Q: What does rev-vdW-DF2 give for RuO(Me-amd)* → RuO* + Me-amd* over Ru(10-11) (Me-amd: N,N'-dimethylacetamidinate)?
A: The Ru–N distance in the transition state, breaking bond is 2.91 Å, the abs(ν_imag) at the TS, rigid slab is 100 cm^-1, the Bader charge on the adsorbate in the transition state (net) is -0.94 e and the zero-point energy correction to the forward activation energy is 0.00 eV.